Simulation summary

Crystal	Symmetry	Case	Functional	Remark	Result
monoclinic Cu2ZnSiTeSe3	Cm	Pt(Cu) center	r2SCAN, against HSE06's band edges	-	energy of the defect's acceptor level (E_VBM = 0) 0.82 eV; deepest defect energy level (above the VBM or below the CBM, whichever is closer) 0.52 eV
monoclinic Sr3W2O9 (001) surface	C2/c	-	DFT (r2SCAN)	-	E_surf 0.63 J m⁻²
rhombohedral V3Ru4Si (02-21) surface	R-3m	-	DFT (r2SCAN)	-	E_surf 2.70 J m⁻²
Th2Cu2In	Cmmm	-	DFT (r2SCAN)	-	γ (most stable face and termination) 1.12 J m⁻²; work function Φ for the most stable facet and termination 2.91 eV
rhombohedral In3VO6	R-3	-	hybrid DFT (HSE06)	-	volume 12.3 Å³ per atom
monoclinic IrCuZn	C2/m	-	DFT (r2SCAN)	-	E_f -0.09 eV per atom
orthorhombic CaRh2B2	Fddd	-	DFT (r2SCAN)	-	crystal density 6.19 g/cm3; energy above the convex hull of competing phases -39 meV/atom; crystal binding energy relative to isolated atoms 5.77 eV per atom; DOS at EF 0.16 per eV per atom
columbite-type CdV2O6 (311) surface	-	-	r2SCAN+rVV10	-	E_surf 0.91 J m⁻²
tetragonal Sr2LaPt	P4/nmm	-	DFT (r2SCAN)	-	compression modulus 25 GPa
orthorhombic Cd3O2S	Cmc21	-	DFT (r2SCAN)	no self-trapped carrier was found	self-trapping energy of the electron polaron 0.00 eV; self-trapping energy EST of an electron polaron on a metal or metalloid atom 0.00 eV
hexagonal Zr5In3Si	P63/mcm	-	r2SCAN+rVV10	-	modulus of elasticity in shear 69 GPa; Young modulus 170 GPa
tetragonal Nb54P	P4/mmm	spin-restricted	DFT (r2SCAN)	-	volume 18.1 Å³ per atom